First-principles data

Formula	System	Functional	Calculated bandgap energy [eV]
Ge	(001) facet, 5.7 Å film, hydrogen-capped	r2SCAN meta-GGA	2.30